Calculated properties

crystal	symmetry	system	functional	calculated minimum vertical band gap [eV]
AgPb2Br5	C2/c	at 1 GPa	PBEsol0+SOC	3.059